At the RPBE//rev-vdW-DF2 level, N(CH$_3$)$_2$(ads) on Mo(110) (remark: the same calculation in rev-vdW-DF2 missed its lab check) shows a formation energy referenced to gas-phase CH$_4$, NH$_3$ and H$_2$ of 1.81 eV. According to DFT-r2SCAN, a vacant O site near the interface of SiO$_2$ on the (001) surface of Si$_{0.75}$Ge$_{0.25}$ strained to Si (in a-SiO$_2$, 2.7 Å from interface 1, site bonded to 2 Si, E$_F$ at the Si$_{0.75}$Ge$_{0.25}$ VBM, referenced to molecular O$_2$) (remark: one site in one model; not checked against measurements) has a formation energy of the defect with charge q = +1 of 8.62 eV and a formation energy of the defect with charge q = 0 of 5.61 eV.